{"formula": "4H-SiC", "case": "Si_C–Al_Si, 4H, q = +1, Si site with 4 C at 1.88–1.89 Å and C site with 4 Si at 1.89 Å", "xc": "r2SCAN meta-GGA", "remark": "such values missed their lab check; the frozen core may make Si's shifts 10 to 20% too large", "initial-state Si 2p binding-energy shift from the perfect crystal (one atom 1.2 Å from the defect's centre) [eV]": -0.50, "initial-state Si 2p binding-energy shift from the perfect crystal (mean over 3 atoms 2.9 Å from the defect's centre) [eV]": -0.04, "initial-state Si 2p binding-energy shift from the perfect crystal (mean over 3 atoms 3.5 Å from the defect's centre) [eV]": 0.65, "initial-state Si 2p binding-energy shift from the perfect crystal (one atom 5.5 Å from the defect's centre) [eV]": 0.66}